Relaxed structures from a DFT study of SiHCl3 adsorbed on Si-terminated tetragonal WSi2(112) precovered with 14.5 F per nm²

They can include metastable forms and reference structures, such as a clean host or a free molecule. Learned potentials proposed many of the starting structures, and made any amorphous part.

A slab (Cl3F18HSi61W24), relaxed in rev-vdW-DF2 with the first 48 atoms held:
107
Lattice="12.8777 0 0 -3.2607 9.6582 0 0 0 27.5" pbc="T T F"
Si 3.079 3.092 6
Si 9.518 3.092 6
Si -0.154 6.311 6
Si 6.285 6.311 6
Si 3.051 9.531 6
Si 9.49 9.531 6
Si 5.51 2.3 6.67
Si 11.949 2.3 6.67
Si 2.276 5.519 6.67
Si 8.715 5.519 6.67
Si -0.957 8.739 6.67
Si 5.482 8.739 6.67
W 1.479 1.485 7.322
W 7.918 1.485 7.322
W 4.685 4.705 7.322
W 11.124 4.705 7.322
W 1.451 7.924 7.322
W 7.89 7.924 7.322
Si 3.887 0.671 7.973
Si 10.326 0.671 7.973
Si 0.654 3.89 7.973
Si 7.093 3.89 7.973
Si 3.86 7.109 7.973
Si 10.299 7.109 7.973
Si 3.085 3.098 8.643
Si 9.524 3.098 8.643
Si -0.148 6.317 8.643
Si 6.29 6.317 8.643
Si 3.057 9.537 8.643
Si 9.496 9.537 8.643
W 5.493 2.283 9.294
W 11.932 2.283 9.294
W 2.26 5.503 9.294
W 8.699 5.503 9.294
W -0.973 8.722 9.294
W 5.465 8.722 9.294
Si 1.462 1.468 9.946
Si 7.901 1.468 9.946
Si 4.668 4.688 9.946
Si 11.107 4.688 9.946
Si 1.435 7.907 9.946
Si 7.874 7.907 9.946
Si 3.893 0.676 10.616
Si 10.332 0.676 10.616
Si 0.66 3.896 10.616
Si 7.099 3.896 10.616
Si 3.866 7.115 10.616
Si 10.304 7.115 10.616
W 6.266 6.295 11.241
W 3.035 9.511 11.245
W 9.481 9.498 11.242
W 3.085 3.091 11.276
W 9.513 3.086 11.298
W -0.177 6.327 11.261
Si 5.464 8.705 11.889
Si 11.957 2.212 12.017
Si 5.489 2.293 11.999
Si 2.223 5.51 12.004
Si 8.688 5.481 12.024
Si -1.02 8.745 12.074
Si 1.493 1.486 12.529
Si 11.106 4.71 12.48
Si 4.686 4.699 12.642
Si 1.438 7.944 12.598
Si 7.865 7.872 12.55
Si 7.826 1.415 12.665
W 0.664 3.87 13.108
W 3.872 7.138 13.132
W 10.329 0.652 13.204
W 3.932 0.76 13.232
W 7.138 3.917 13.238
W 10.325 7.156 13.273
Si 2.963 3.078 13.844
Si -0.338 5.958 13.848
Si 6.144 6.28 13.792
Si 2.993 9.438 13.8
Si 9.327 2.864 13.879
Si 8.796 8.847 14.503
Si 5.336 9.024 14.535
F 10.335 3.681 14.947
F -0.164 2.981 15.014
F 2.977 6.26 15.031
F 2.699 0.003 15.096
Si 11.61 1.712 15.061
F 6.08 2.94 15.143
F 9.355 6.008 15.183
Si -1.187 8.114 15.231
F 0.127 0.627 15.32
Si 5.012 1.668 15.368
Si 8.012 5.037 15.41
Si 3.213 4.684 15.548
F 0.271 7.447 15.643
F 8.272 8.372 15.949
F 5.254 8.815 16.126
F 7.045 6.035 16.237
F 5.9 0.733 16.347
F 4.549 4.895 16.383
F 3.992 2.247 16.488
F 11.137 1.769 16.574
F 8.403 4.031 16.59
F 2.025 4.5 16.583
F -1.901 8.136 16.652
H 2.882 7.751 17.19
Si 2.603 8.014 18.614
Cl 0.749 8.868 18.788
Cl 4.014 9.269 19.38
Cl 2.627 6.238 19.625

A slab (Cl3F18HSi61W24), relaxed in rev-vdW-DF2 with the first 48 atoms held:
107
Lattice="12.8777 0 0 -3.2607 9.6582 0 0 0 27.5" pbc="T T F"
Si 3.079 3.092 6
Si 9.518 3.092 6
Si -0.154 6.311 6
Si 6.285 6.311 6
Si 3.051 9.531 6
Si 9.49 9.531 6
Si 5.51 2.3 6.67
Si 11.949 2.3 6.67
Si 2.276 5.519 6.67
Si 8.715 5.519 6.67
Si -0.957 8.739 6.67
Si 5.482 8.739 6.67
W 1.479 1.485 7.322
W 7.918 1.485 7.322
W 4.685 4.705 7.322
W 11.124 4.705 7.322
W 1.451 7.924 7.322
W 7.89 7.924 7.322
Si 3.887 0.671 7.973
Si 10.326 0.671 7.973
Si 0.654 3.89 7.973
Si 7.093 3.89 7.973
Si 3.86 7.109 7.973
Si 10.299 7.109 7.973
Si 3.085 3.098 8.643
Si 9.524 3.098 8.643
Si -0.148 6.317 8.643
Si 6.29 6.317 8.643
Si 3.057 9.537 8.643
Si 9.496 9.537 8.643
W 5.493 2.283 9.294
W 11.932 2.283 9.294
W 2.26 5.503 9.294
W 8.699 5.503 9.294
W -0.973 8.722 9.294
W 5.465 8.722 9.294
Si 1.462 1.468 9.946
Si 7.901 1.468 9.946
Si 4.668 4.688 9.946
Si 11.107 4.688 9.946
Si 1.435 7.907 9.946
Si 7.874 7.907 9.946
Si 3.893 0.676 10.616
Si 10.332 0.676 10.616
Si 0.66 3.896 10.616
Si 7.099 3.896 10.616
Si 3.866 7.115 10.616
Si 10.304 7.115 10.616
W 6.266 6.295 11.242
W 3.035 9.511 11.245
W 9.481 9.498 11.242
W 3.086 3.091 11.277
W 9.513 3.086 11.298
W -0.177 6.327 11.261
Si 5.464 8.704 11.89
Si 11.957 2.212 12.017
Si 5.489 2.293 11.999
Si 2.223 5.51 12.004
Si 8.688 5.481 12.025
Si -1.019 8.745 12.074
Si 1.493 1.486 12.529
Si 11.106 4.71 12.48
Si 7.866 7.872 12.549
Si 4.685 4.697 12.641
Si 1.438 7.944 12.599
Si 7.827 1.415 12.664
W 0.664 3.87 13.108
W 3.872 7.138 13.132
W 10.33 0.652 13.204
W 3.932 0.76 13.232
W 7.138 3.916 13.238
W 10.326 7.157 13.274
Si 2.963 3.079 13.844
Si -0.338 5.959 13.847
Si 6.14 6.277 13.792
Si 2.993 9.439 13.8
Si 9.328 2.863 13.879
Si 8.796 8.846 14.502
Si 5.332 9.031 14.536
F 10.334 3.682 14.947
F -0.166 2.982 15.014
F 2.977 6.26 15.032
F 2.699 0.003 15.097
Si 11.611 1.711 15.062
F 6.079 2.939 15.143
F 9.356 6.008 15.184
Si -1.187 8.114 15.232
F 0.127 0.628 15.321
Si 5.01 1.669 15.369
Si 8.012 5.038 15.41
Si 3.213 4.684 15.549
F 0.27 7.447 15.646
F 8.272 8.372 15.949
F 5.251 8.82 16.127
F 7.045 6.037 16.234
F 5.898 0.734 16.348
F 4.549 4.895 16.382
F 3.99 2.248 16.488
F 11.136 1.769 16.574
F 8.402 4.032 16.591
F 2.025 4.499 16.584
F -1.903 8.137 16.653
H 2.869 7.762 17.194
Si 2.588 8.028 18.617
Cl 0.733 8.88 18.784
Cl 3.996 9.286 19.384
Cl 2.613 6.254 19.631

A slab (Cl3F18HSi61W24), relaxed in rev-vdW-DF2 with the first 48 atoms held:
107
Lattice="12.8777 0 0 -3.2607 9.6582 0 0 0 27.5" pbc="T T F"
Si 3.079 3.092 6
Si 9.518 3.092 6
Si -0.154 6.311 6
Si 6.285 6.311 6
Si 3.051 9.531 6
Si 9.49 9.531 6
Si 5.51 2.3 6.67
Si 11.949 2.3 6.67
Si 2.276 5.519 6.67
Si 8.715 5.519 6.67
Si -0.957 8.739 6.67
Si 5.482 8.739 6.67
W 1.479 1.485 7.322
W 7.918 1.485 7.322
W 4.685 4.705 7.322
W 11.124 4.705 7.322
W 1.451 7.924 7.322
W 7.89 7.924 7.322
Si 3.887 0.671 7.973
Si 10.326 0.671 7.973
Si 0.654 3.89 7.973
Si 7.093 3.89 7.973
Si 3.86 7.109 7.973
Si 10.299 7.109 7.973
Si 3.085 3.098 8.643
Si 9.524 3.098 8.643
Si -0.148 6.317 8.643
Si 6.29 6.317 8.643
Si 3.057 9.537 8.643
Si 9.496 9.537 8.643
W 5.493 2.283 9.294
W 11.932 2.283 9.294
W 2.26 5.503 9.294
W 8.699 5.503 9.294
W -0.973 8.722 9.294
W 5.465 8.722 9.294
Si 1.462 1.468 9.946
Si 7.901 1.468 9.946
Si 4.668 4.688 9.946
Si 11.107 4.688 9.946
Si 1.435 7.907 9.946
Si 7.874 7.907 9.946
Si 3.893 0.676 10.616
Si 10.332 0.676 10.616
Si 0.66 3.896 10.616
Si 7.099 3.896 10.616
Si 3.866 7.115 10.616
Si 10.304 7.115 10.616
W 3.065 3.074 11.199
W -0.193 6.307 11.196
W 6.282 6.296 11.241
W 9.482 9.508 11.249
W 9.525 3.096 11.295
W 3.04 9.519 11.257
Si 2.251 5.52 11.946
Si 11.987 2.244 12.046
Si 5.471 2.302 11.977
Si 8.687 5.488 12.013
Si 5.435 8.688 12.001
Si -1.015 8.764 12.039
Si 7.84 7.881 12.496
Si 7.813 1.441 12.595
Si 1.54 1.522 12.564
Si 11.164 4.759 12.554
Si 4.592 4.604 12.748
Si 1.403 7.884 12.724
W 3.828 7.097 13.126
W 3.977 0.716 13.213
W 10.356 0.705 13.226
W 7.13 3.928 13.235
W 0.711 3.976 13.187
W 10.294 7.198 13.235
Si -0.225 6.323 13.737
Si 9.28 2.902 13.807
Si 3.039 3.055 13.796
Si 6.019 6.214 13.809
Si 3.1 9.429 13.846
Si 8.643 8.837 14.445
Si 8.579 0.146 14.977
F -0.067 2.795 15.05
Si 11.382 1.939 15.077
F 6.124 2.944 15.134
F 9.434 5.974 15.134
F 3.001 6.169 15.074
Si -1.568 8.545 15.138
F -0.026 9.2 15.11
F 10.468 3.474 15.176
Si 1.668 5.169 15.301
F 0.982 0.349 15.446
Si 4.985 1.727 15.358
Si 8.029 5.095 15.373
F 8.351 1.353 16.04
F 5.426 8.546 15.977
F 8.436 8.494 16.002
F 0.748 6.194 16.172
F 7.112 6.167 16.162
F 5.734 0.726 16.38
F 3.992 2.421 16.408
F 2.117 4.194 16.479
F 11.326 1.562 16.613
F 8.398 4.12 16.578
F -1.58 7.822 16.551
H 2.981 7.88 17.035
Si 2.809 7.969 18.495
Cl 0.907 8.592 18.918
Cl 3.119 6.112 19.292
Cl 4.16 9.288 19.268

A slab (Cl3F18HSi61W24), relaxed in rev-vdW-DF2 with the first 48 atoms held:
107
Lattice="12.8777 0 0 -3.2607 9.6582 0 0 0 27.5" pbc="T T F"
Si 3.079 3.092 6
Si 9.518 3.092 6
Si -0.154 6.311 6
Si 6.285 6.311 6
Si 3.051 9.531 6
Si 9.49 9.531 6
Si 5.51 2.3 6.67
Si 11.949 2.3 6.67
Si 2.276 5.519 6.67
Si 8.715 5.519 6.67
Si -0.957 8.739 6.67
Si 5.482 8.739 6.67
W 1.479 1.485 7.322
W 7.918 1.485 7.322
W 4.685 4.705 7.322
W 11.124 4.705 7.322
W 1.451 7.924 7.322
W 7.89 7.924 7.322
Si 3.887 0.671 7.973
Si 10.326 0.671 7.973
Si 0.654 3.89 7.973
Si 7.093 3.89 7.973
Si 3.86 7.109 7.973
Si 10.299 7.109 7.973
Si 3.085 3.098 8.643
Si 9.524 3.098 8.643
Si -0.148 6.317 8.643
Si 6.29 6.317 8.643
Si 3.057 9.537 8.643
Si 9.496 9.537 8.643
W 5.493 2.283 9.294
W 11.932 2.283 9.294
W 2.26 5.503 9.294
W 8.699 5.503 9.294
W -0.973 8.722 9.294
W 5.465 8.722 9.294
Si 1.462 1.468 9.946
Si 7.901 1.468 9.946
Si 4.668 4.688 9.946
Si 11.107 4.688 9.946
Si 1.435 7.907 9.946
Si 7.874 7.907 9.946
Si 3.893 0.676 10.616
Si 10.332 0.676 10.616
Si 0.66 3.896 10.616
Si 7.099 3.896 10.616
Si 3.866 7.115 10.616
Si 10.304 7.115 10.616
W 6.283 6.299 11.245
W 3.034 9.527 11.243
W 9.479 9.502 11.247
W 3.061 3.105 11.285
W 9.516 3.087 11.304
W -0.178 6.297 11.253
Si 8.681 5.482 11.906
Si 5.475 2.291 12.003
Si 2.206 5.549 12.023
Si 5.439 8.69 11.997
Si 11.927 2.211 12.056
Si -0.998 8.665 12.085
Si 1.44 1.43 12.485
Si 11.113 4.694 12.462
Si 7.83 7.921 12.503
Si 7.844 1.446 12.606
Si 4.729 4.725 12.557
Si 1.452 7.967 12.559
W 3.849 7.119 13.131
W 3.945 0.727 13.219
W 10.329 0.656 13.239
W 7.14 3.905 13.153
W 0.656 3.973 13.24
W 10.258 7.085 13.279
Si 2.815 2.822 13.792
Si 3.08 9.43 13.818
Si 9.283 2.88 13.922
Si 6.09 6.252 13.884
Si -0.919 5.596 14.462
Si 8.498 5.664 14.529
Si 8.744 8.692 14.558
Si 8.58 0.146 15.006
F -0.532 9.617 15.04
Si 11.621 1.585 15.131
F -0.215 2.896 15.088
F 3.535 4.214 15.136
Si 2.021 5.034 15.055
F 2.799 6.512 15.067
Si -1.25 8.102 15.108
F 6.062 2.908 15.168
F 10.068 3.549 15.218
F 0.246 7.358 15.317
F 0.125 0.527 15.363
Si 5.029 1.621 15.406
F 8.306 1.385 16.023
F -1.131 5.281 16.025
F 8.21 8.288 16.024
F 5.321 8.567 16.039
F 8.442 5.526 16.129
F 5.807 0.595 16.377
F 3.959 2.153 16.479
H 5.748 5.79 16.529
F 11.157 1.617 16.647
F 1.564 4.899 16.565
F -1.783 8.143 16.607
Si 5.808 5.59 18
Cl 6.592 3.743 18.382
Cl 3.897 5.69 18.714
Cl 6.948 7.036 18.861

A slab (F18Si60W24), relaxed in rev-vdW-DF2 with the first 48 atoms held:
102
Lattice="12.8777 0 0 -3.2607 9.6582 0 0 0 27.5" pbc="T T F"
Si 3.079 3.092 6
Si 9.518 3.092 6
Si -0.154 6.311 6
Si 6.285 6.311 6
Si 3.051 9.531 6
Si 9.49 9.531 6
Si 5.51 2.3 6.67
Si 11.949 2.3 6.67
Si 2.276 5.519 6.67
Si 8.715 5.519 6.67
Si -0.957 8.739 6.67
Si 5.482 8.739 6.67
W 1.479 1.485 7.322
W 7.918 1.485 7.322
W 4.685 4.705 7.322
W 11.124 4.705 7.322
W 1.451 7.924 7.322
W 7.89 7.924 7.322
Si 3.887 0.671 7.973
Si 10.326 0.671 7.973
Si 0.654 3.89 7.973
Si 7.093 3.89 7.973
Si 3.86 7.109 7.973
Si 10.299 7.109 7.973
Si 3.085 3.098 8.643
Si 9.524 3.098 8.643
Si -0.148 6.317 8.643
Si 6.29 6.317 8.643
Si 3.057 9.537 8.643
Si 9.496 9.537 8.643
W 5.493 2.283 9.294
W 11.932 2.283 9.294
W 2.26 5.503 9.294
W 8.699 5.503 9.294
W -0.973 8.722 9.294
W 5.465 8.722 9.294
Si 1.462 1.468 9.946
Si 7.901 1.468 9.946
Si 4.668 4.688 9.946
Si 11.107 4.688 9.946
Si 1.435 7.907 9.946
Si 7.874 7.907 9.946
Si 3.893 0.676 10.616
Si 10.332 0.676 10.616
Si 0.66 3.896 10.616
Si 7.099 3.896 10.616
Si 3.866 7.115 10.616
Si 10.304 7.115 10.616
W 6.284 6.3 11.245
W 3.034 9.527 11.242
W 9.479 9.501 11.247
W 3.061 3.106 11.285
W 9.517 3.087 11.304
W -0.179 6.297 11.254
Si 8.682 5.482 11.909
Si 5.475 2.29 12.004
Si 2.205 5.549 12.022
Si 5.44 8.691 11.996
Si 11.928 2.211 12.056
Si -1.001 8.664 12.087
Si 1.441 1.431 12.486
Si 11.113 4.694 12.462
Si 7.83 7.92 12.504
Si 7.844 1.446 12.607
Si 4.73 4.724 12.552
Si 1.451 7.968 12.558
W 3.849 7.119 13.129
W 3.944 0.728 13.218
W 10.33 0.656 13.24
W 7.14 3.905 13.151
W 0.657 3.973 13.242
W 10.255 7.084 13.284
Si 2.818 2.825 13.792
Si 3.079 9.429 13.816
Si 9.284 2.881 13.921
Si 6.09 6.251 13.875
Si -0.92 5.595 14.463
Si 8.487 5.661 14.541
Si 8.739 8.687 14.564
Si 8.582 0.141 15.005
F -0.53 9.619 15.041
Si 11.625 1.582 15.131
F -0.215 2.896 15.088
F 3.537 4.2 15.115
Si 2.02 5.032 15.054
F 2.805 6.506 15.061
Si -1.248 8.104 15.11
F 6.065 2.901 15.188
F 10.064 3.557 15.216
F 0.248 7.359 15.313
F 0.126 0.529 15.369
Si 5.028 1.616 15.406
F 8.304 1.376 16.025
F -1.12 5.279 16.028
F 8.211 8.289 16.033
F 5.327 8.555 16.027
F 8.386 5.517 16.136
F 5.8 0.581 16.373
F 3.961 2.148 16.482
F 11.155 1.623 16.645
F 1.604 4.903 16.578
F -1.777 8.144 16.61
